Formula, Case, Functional, Remark, Height gained by the departing fragment at t = 13.7 fs [angstrom], Height gained by the departing fragment at t = 25.08 fs [angstrom], Height gained by the departing fragment at t = 39.47 fs [angstrom], Height gained by the departing fragment at t = 53.89 fs [angstrom], Height gained by the departing fragment at t = 69.73 fs [angstrom], Height gained by the departing fragment at t = 89.2 fs [angstrom]
"amorphous HfO2 slab, bare before O was replaced by 2 Cl at 0.8 per nm²", "recoil ejection of HfCl from the surface, E_kick = 20.46 eV away from the surface along its normal, on HfCl as a whole incl. bridging ligands, single run, 5 Hf-O and 1 Cl-Hf anchoring bonds, Hf 1.50 Å below the topmost atom, 1.19 nm² cell, 0 K, fragment tracked as kicked atoms with attached ligands, dissociated ones removed", r²SCAN molecular dynamics, a learned potential made the glass, 0.58, 1.02, 1.54, 2.02, 2.52, 3.05